Calculated properties

Task: estimate the DFT-HSE06 result for SnSr2SbP (Cm).
Answer: enthalpy of formation -0.82 eV atom⁻¹

Q: What does DFT-PBEsol give for H_i (q = 0) in La6SiP2Se3 (C2/m) (36 atoms per supercell, pure elements as reference)?
A: The ΔEf is -0.26 eV.

Q: What does DFT-r2SCAN give for a neutral H interstitial in AuAg14Zn (Amm2) (32-atom cell, from the pure elements)?
A: The ΔEf is 0.74 eV.

Q: What does DFT-PBEsol give for a neutral Ni vacancy (next to 5 Co, 1 Ir and 6 Ni) in IrCo3Ni4 (C2/m) (32-atom cell)?
A: The electronic density of states near the Fermi level (within about 0.4 eV) is 1.258 states/eV per atom, the spin polarization near the Fermi level is -50.03 %, the net spin magnetic moment per cell is 30.73 Bohr magnetons and the largest local magnetic moment (spin contribution) is 1.788 Bohr magnetons.

Q: What does r²SCAN+rVV10 give for Ni_Fe (next to 2 Fe and 10 Mn) in Fe3Mn13 (Amm2) (site fraction 1/6) (remark: doubtful: the cells may be in different spin or electronic states, so their differences needn't come from the stated change)?
A: The substitution energy E_sub is -0.39 eV.

Task: estimate the DFT-r2SCAN result for Pb substituting for Ba (9-fold site) in Ba4Hf3O10 (I4/mmm) (1 in 8).
Answer: theoretical largest energy gap near the Fermi level 3.815 eV and theoretical energy gap between occupied and unoccupied states 3.815 eV

Q: What does DFT-r2SCAN give for Cl_S in ZnBeS2 (P-4m2) (site fraction 1/16)?
A: The theoretical largest energy gap near the Fermi level is 3.100 eV and the theoretical energy gap between occupied and unoccupied states is 0.000 eV.

Q: What does DFT-HSE06 give for HfZrMnSi2 (C2/m)?
A: The theoretical E_gap is 0.00 eV.

Q: What does DFT (LDA) give for the (11-20) surface of Ru3Mo2W (P-6m2) (4.1 Å thick)?
A: The electronic density of states near the Fermi level (within about 0.2 eV) is 1.298 states/eV per atom.

Q: What does SOGGA give for the (010) surface of BaPd5Ga2 (Immm) (10.6 Å film)?
A: The theoretical E_gap is 0.00 eV.

Task: estimate the DFT-HSE06 result for the (100) surface of RhCs2F4Cl2 (I4/mmm) (13.8 Å thick).
Answer: magnetic moment 0.11 μB/atom

Q: What does DFT-r2SCAN give for Cd_Mn in L21 Co2MnGe (site fraction 1/8)?
A: The cell length a is 5.721 angstrom, the average distance from the impurity site to the 8 nearest atoms is 2.547 angstrom and the atomic volume change ΔΩ/Ω0 is 1.882 %.